First-principles data

crystal & system & functional & remark & log10 uptake-rate ratio, W(110) over SiO2, at 250 °C (lower bound) & upper end of the range of log10(rate on W(110) / rate on SiO2) for uptake at 250 °C \\
\hline
bare tungsten(110) versus amorphous SiO2, OH coverage 4.1 nm⁻² & initial uptake of dichlorobis(cyclopentadienyl)hafnium after the inhibitor (dimethylamino)trimethylsilane (100 Pa; a layer with a one-molecule gap in each cell wherever it stays), partial pressure of the precursor: 10 Pa & transition-state theory on rev-vdW-DF2//r2SCAN+rVV10 (no better than guessing on published processes) & this method missed its lab check on sticking probabilities; first steps on ideal surfaces, not a film's selectivity; one patch of a glass that a learned potential made; the limits are for a further step that takes 1 s or no time; the reference surface relaxed to a lower form; the slab has a lower form; this approach missed its lab check on selectivity; uptake on SiO2 may be too high; uptake on W(110) may be too high & 12.5 & 13.5 \\